rock-salt LaN (Fm-3m); HSE06; theoretical band gap 0.7 eV
orthorhombic AsRhTi (No. 62); r2SCAN; formation energy -1.0 eV/atom
tetragonal Al20CaMg2 (No. 129); r2SCAN; net magnetic moment 0.0 μB/atom
orthorhombic Al3Mo (No. 71); r2SCAN; formation energy -0.3 eV/atom
tetragonal GePb2Pd2 (No. 139), (001) facet; r²SCAN+rVV10; surface energy 0.3 J/m2
β-lead(II) oxide; DD-r²SCANH with spin-orbit coupling; excess of the least direct gap over the band gap by DD-r2SCANH 0.19 eV
paralaurionite (lead hydroxychloride), (100) facet; r²SCAN+rVV10; surface energy 0.3 J/m2
Ru: the Ru(0001) surface with 1 O, 2 Ru and 1 H added, structure 190529; PBEsol; energy from the start -0.92 eV
PtCu3 (Pm-3m), (111) surface; r²SCAN+rVV10; surface energy 1.9 J/m2
orthorhombic sodium hydroxide (No. 62); r2SCAN; formation energy -1.4 eV/atom; vs measured: NaOH (crystalline II): formation enthalpy -101.99 kcal/mol (298 K)
monoclinic O20Pb2SnTi7 (No. 13); r²SCAN+rVV10; density 6.04 g/cm³; energy above competing phases 17 meV/atom; cohesive energy 6.12 eV/atom
B20 rhodium germanide; r2SCAN; density 9.85 g/cm³; energy above competing phases 68 meV/atom; cohesive energy 5.14 eV/atom; states at Fermi level 0.15 per eV per atom; vs measured: RhGe (Pnma): density 9.7 g/cm³ (experimental, not X-ray)